[HISS] In8Au2Ir2CaSr3 [Cm]: computed bandgap = 0.0 eV
[r2SCAN meta-GGA] NiPt3(100) [I4/mmm], 3.8 Å film (remark: doubtful): workfunction = 5.6 eV